First-principles data

According to HSE06 ΔSCF on r2SCAN+rVV10 geometries, a surface Ga atom (bonded to 3 N, and to 2 F of the adsorbate; 1.8 Å below the adsorbate-free surface's top heavy atom) beside reacted MoF6 (turned into F6MoO (with O from the slab, on Ga)) on GaN(0001), with OH on three in four of the top Ga atoms and H2O on the rest (coverage 0.95 per nm²) (remark: its lab check passed, but had no case like this; the slab has an unscreened polarization field; the surface is metastable, as it has a lower form; the slab's own field lowers the top's lines by roughly 0.2 eV against the substrate's; its calibration, in a metal, may not carry over; other products may be lower) has a Ga 2p3/2 core-level binding energy (CLBE, from the surface's pre-adsorption vacuum level, aligned to one measured peak) of 1122.86 eV.
According to HSE06 ΔSCF on r2SCAN+rVV10 geometries, a surface Ga atom (bonded to 3 O, and to C of the adsorbate; 0.1 Å above the adsorbate-free surface's top heavy atom; one of 2 alike) beside reacted AlMe3 (split into C2H6Al (on Ga and O) and CH3 (on Ga)) on clean β-Ga₂O₃(010) surface (coverage 0.73 × 10¹⁴ cm⁻²) (remark: its lab check passed, but had no case like this; the surface is metastable, as it has a lower form; its calibration, in a metal, may not carry over; other products may be lower) has a Ga 2p3/2 core-level binding energy (CLBE, from the surface's pre-adsorption vacuum level, aligned to one measured peak) of 1122.91 eV.